Simulation summary

According to PET-OMAD-S (machine-learned potential), In₂NbO₈V in P2, No. 3 has a B0 of 165 GPa.
According to DFT (PBEsol), In₃P₂Sb in I-4m2, No. 119 has a B0 of 57 GPa.
According to N12, Al₄AsP₂Sb in Amm2, No. 38 has a B0 of 76 GPa.
According to DFT (PBEsol), In₂N₃Sc in Immm, No. 71 has a B0 of 188 GPa.
According to DFT (PBEsol), Ag₂CdS₂Se₂Sn in Fmm2, No. 42 has a B0 of 57 GPa.
According to SOGGA11, MoPd3 in P63/mmc has a B0 of 197 GPa.
At the DFT (PBEsol) level, Ca2SnS3 in P-3m1 shows a B0 of 61 GPa.
According to HSE03, SrPt2GeAl in I-4m2 has a B0 of 96 GPa.
At the DFT (PBEsol) level, NbRu5 in Cmmm shows a B0 of 303 GPa.
According to DFT (PBEsol), Pb₂SSnTe₂ in P3m1, No. 156 has a B0 of 49 GPa.
According to PET-OMAD-S (machine-learned potential), ordered Sn₀.₅Ge₂.₅C in Cmm2, No. 35 has a B0 of 95 GPa.
At the DFT (PBEsol) level, AgCdScY in F-43m, No. 216 shows a B0 of 75 GPa.
According to DFT (PBEsol), RbRhTe2 in P-3m1 has a B0 of 46 GPa.
At the DFT (PBEsol) level, Sc2RuNi in Fm-3m shows a B0 of 140 GPa.
At the PET-OMAD-S (machine-learned potential) level, Se₃Y₂ in C2/m, No. 12 shows a B0 of 38 GPa.
According to DFT (PBEsol), Mg₃STe₂ in Imm2, No. 44 has a B0 of 42 GPa.